DFT results

Within r2SCAN with semicore states, an O atom (bonded to 1 In, 1 Ga and 2 Zn at 1.91 to 2.26 Å) in InGaZnO4 in a low-density amorphous state at 4.75 g/cm³ (sample 1, generated by quenching, no defect introduced) (remark: such values missed their lab check; a learned potential made the glass) is found to have a nuclear quadrupole coupling constant C_Q of ¹⁷O of -3.11 MHz.

The reaction O-H* + Hf(MeCp)2Me(OMe) → O-Hf(MeCp)2(OMe)* + CH4 (Hf(MeCp)2Me(OMe) = methoxo(methyl)bis(methylcyclopentadienyl)hafnium) at a full inhibitor layer of aniline (bound by aniline + OH* → C6H6N* + H2O; 4.2 per nm²) on amorphous HfO2 with 6.7 OH per nm² (1.19 nm² cell, gas at 10 Pa) was studied in transition-state theory on ωB97M-V//r2SCAN+rVV10 (remark: not checked against measurements; a surface atom is drawn up, over an unknown barrier; from a constrained structure, not a true saddle; one patch of a glass that a learned potential made; the final products' energy is unknown; with estimated vibrations), where its log10 of the site-normalised net rate (s⁻¹) at 150 °C, parallel reactions not considered equals -41.2, its log10 of the site-normalised net rate (s⁻¹) at 250 °C, parallel reactions not considered equals -34.3 and its log10 of the site-normalised net rate (s⁻¹) at 350 °C, parallel reactions not considered equals -29.5.

Within RPBE//rev-vdW-DF2, the reaction Al(EtCp)(CH3)2* → Al(CH3)2* + (EtCp)* on Al-terminated RuAl(100) (remark: this method puts whole depositions too far uphill) is found to have a reaction energy for separately adsorbed reactants and products of -0.06 eV.

Within rev-vdW-DF2 on r2SCAN+rVV10 geometries, one Xe atom in amorphous SiO2 with one OH group to six Si (modelled as Si36O75H6) (at one cell's lowest site, centred 3.49 Å from the nearest atom of the undisturbed glass, closest contact Xe to O 3.56 Å) (remark: not checked against measurements; the glass is a bond-switching model) is found to have a solution energy E_sol (gas-phase reference, negative = bound) of -0.38 eV.

Within ωB97M-V//r2SCAN+rVV10, the reaction La* + 3 Cl* + 2 pyridine(g) → La vacancy + LaCl3(py)2(g) (py = pyridine) at a top La atom (originally bonded to 8 Cl) on LaCl3(10-10) (1.96 nm² supercell) (remark: not checked against measurements) is found to have a total reaction energy per atom removed of 2.87 eV.

Within transition-state theory on rev-vdW-DF2//r2SCAN+rVV10, the reaction O-H* + Ru(EtCp)(NC4H4) → O-Ru(NC4H4)* + EtCpH (Ru(EtCp)(NC4H4) = (ethylcyclopentadienyl)(pyrrolyl)ruthenium) on non-crystalline Al2O3 with 7.2 surface OH groups per square nanometer (1.11 nm² supercell, gas pressure 10 Pa) (remark: this method missed its lab check on sticking probabilities; a lower path may exist; one patch of a glass that a learned potential made; the slab has a lower form; with estimated vibrations) is found to have a log10 of the rate constant from the adsorbed state in s⁻¹ at 250 °C of -11.2.

the aqueous cleavage of the Si-N bond of Si(OH)3-NH2 (a cluster model of silicon nitride) by acid hydrolysis with H3O⁺ (6 further explicit waters, etchant at 1 mol/L, associative path) was studied in PBE0-D3(BJ)/SMD//B3LYP-D4 (remark: this method missed its lab check; ωB97M-V's Si-N barriers are far below those from measured etch rates), where its overall free-energy barrier ΔG‡ (25 °C, largest climb from the reactants or any earlier minimum) equals 29.4 kJ/mol and its log10 of the pseudo-first-order Eyring rate constant per bond in s⁻¹ at 25 °C and 1 mol/L etchant equals 7.6.

Within r2SCAN+rVV10, Mo(NMe2)4 adsorbed on bare θ-TaN(0001), ending in Ta (coverage 1.12 × 10¹⁴ cm⁻², molecular state) (remark: this method missed its lab check; the program warned about an electronic state; partly dissociated, with a bond stretched by over 18%; the surface is metastable, as it has a lower form; at best metastable, as a reacted form is lower in r2SCAN+rVV10) is found to have an Ead (negative values indicate attraction to the surface) of -4.69 eV.

the second intermediate (Int2) for HF2⁻ attack on Ge(OH)F2-OGe(OH)3 (a cluster representing GeO2) leading to Ge–O bond rupture in water (3 further explicit waters, etchant at 1 mol/L, associative path; at this point: adduct) was studied in ωB97M-V/SMD//B3LYP-D4, where its Ge(central)–O(leaving) Wiberg index equals 0.55, its net atomic charge of the germanium centre from intrinsic atomic orbitals equals 1.82 e and its IAO partial charge of the leaving oxygen atom equals -0.93 e.

Within hybrid DFT (HSE06), a Si atom (bonded to 1 O at 1.62 Å, 1 H at 1.65 Å and 2 Si at 2.31 to 2.32 Å; bonded to the added H; 0.6 Å into the Si from the interface) at interstitial H (charge +1; 0.7 Å into the Si from the interface) in a stack of SiO2/Si(111) interface (remark: one small model of the interface) is found to have a Si IAO charge (ground state) of 0.80 e.

Within r2SCAN-D4/SMD//B3LYP-D4, the hydrolysis of the Si-Si bond in Si(SiH3)(OH)2-SiH3 (a cluster model of silicon) in aqueous solution (direct pathway with no adduct intermediate, in pure water, 3 extra water molecules treated explicitly) (remark: this method missed its lab check) is found to have an overall free-energy barrier ΔG‡ (25 °C, largest climb from the reactants or any earlier minimum) of 78.1 kJ/mol and a log10 of the pseudo-first-order Eyring rate constant per bond in s⁻¹ at 25 °C in pure water of -0.9.

Within ωB97M-V/SMD//B3LYP-D4, the breaking of the silicon-silicon bond in Si(SiH3)F2-SiH3 (a molecular model of silicon) by HF under aqueous conditions (2 additional explicit water molecules, 1 M etchant, associative mechanism) (remark: this method missed its lab check; the change with temperature is unreliable) is found to have an overall free-energy barrier ΔG‡ (80 °C, largest climb from the reactants or any earlier minimum) of 98.7 kJ/mol and a log10 of the pseudo-first-order Eyring rate constant per bond in s⁻¹ at 80 °C and 1 mol/L etchant of -1.7.

Se on Mo's site at the top of the slip by 1/2[1-11] on (110) in Mo in Im-3m was studied in DFT (r2SCAN) (remark: not checked against measurements; the reference site may not be converged), where its E_seg at the site nearest the fault plane, negative for binding equals -1.155 eV and its change in fault energy per 1% of sites, estimated for a dilute random solid solution equals -56.2 mJ/m².

Within HSE06 on r2SCAN geometries, an O atom (bonded to 2 In and 1 Zn; to 2 In and 2 Zn without the defect; 3.07 Å from the defect) at an O vacancy holding one H (charge +1; as H on metal; the missing O was bonded to 3 In and 1 Zn; nearest metals Zn at 1.7 Å, In at 2.2 Å, In at 2.5 Å, In at 2.6 Å and In at 3.4 Å) in amorphous In-Ga-Zn oxide (In:Ga:Zn = 3:1:2) (remark: such values missed their lab check; a learned potential made the glass; includes a lasting rearrangement of the glass) is found to have a nuclear quadrupole coupling constant C_Q of ¹⁷O of 5.09 MHz.

The band of the rock of NH2 bonded to Si (the lower in wavenumber of 2 such; 2 modes per cell) at the reacting site after the step N-H* + SiMe3(NMe2) → N-SiMe2(NMe2)* + CH4 on β-Si3N4(0001) with 6.0 NH2 and 6.0 NH per nm² (1.5 nm² cell) was studied in rev-vdW-DF2 (remark: not checked against measurements; the product may have lower forms; less sure, as it couples to atoms that were held), where its per-cell infrared absorption intensity for light polarized normal to the surface equals 1.4 km/mol.

the second transition state in the aqueous cleavage of the Si-N bond of Si(NHSiH3)(OSiH3)(OH)-NHSiH3 (a cluster model of silicon oxynitride) by HF2⁻ (3 further explicit waters, etchant at 1 mol/L, associative path; at this point: 2 H transfers) was studied in ωB97M-V/SMD//B3LYP-D4, where its Si(central)–N(leaving) Wiberg index equals 0.76, its net atomic charge of the silicon centre from intrinsic atomic orbitals equals 1.82 e and its IAO partial charge of the leaving nitrogen atom equals -1.18 e.